Computed values

compound; symmetry; case; method; result
TaVO5; P2_1/m; (010) surface plane, 9.3 Å film; r2SCAN; "mean distance to the closest neighbouring atom 1.775 angstrom; slab thickness between the outermost nuclei 8.492 angstrom; separation of the closest pair of atoms 1.580 angstrom"
BaSrTiSnO6; Pmm2; -; LDA; mean nearest-neighbour (NN) distance of strontium for a coordination number of 12 2.803 angstrom
CSi5; C2/m; -; GFN1-xTB (tight binding); electronic density of states near the Fermi level (within about 0.4 eV) 0.139 states/eV per atom
TaW7N8; Pm; -; r2SCAN; "lattice parameter a 5.735 angstrom; lattice parameter b 2.864 angstrom; lattice parameter c 9.996 angstrom"
In3PAsSb; P3m1; (11-20) surface plane, 6.5 Å film; PBEsol; surface energy per unit area 0.54 J/m2
Pd; Fm-3m; neutral Pd self-interstitial, 27-atom cell, from the pure elements; GFN1-xTB (tight binding); formation energy 3.55 eV
Ga6P5As; C2; (100) surface plane, 11.8 Å film; MACE-MPA-0 (machine-learned potential); surface energy per unit area 0.74 J/m2
YB2C2; P4/mbm; (101) surface, 5.8 Å film; PET-OMat-S (machine-learned potential); surface energy per unit area 1.80 J/m2
GaAl2SbAs2; I-4m2; (100) surface plane, 4.2 Å film; RPBE; CBM depth below vacuum 3.41 eV
WMoO6; P4mm; O-site N (next to 1 W), 8.33% N; PBE; "total magnetization of the cell 1 μB; maximum local spin moment 0.593 μB"
CuPt-ordered GaAlAs2; -; (11-20) surface plane, 8.0 Å film; PBEsol; calculated energy band gap 0.99 eV
SrHfNi2Bi2; R3m; -; PBEsol; electronic density of states near the Fermi level (within about 0.4 eV) 0.239 states/eV per atom